First-principles data

* NbVW2 in Cmmm: HSE06 computed electronic band gap 0.00 eV
* B2 HfNi in Pm-3m: PBEsol+DMFT largest local d moment surviving at long times in the paramagnet 0.079 μB, largest instantaneous d-shell magnetic moment 1.054 μB, quasiparticle mass enhancement 1/Z 1.157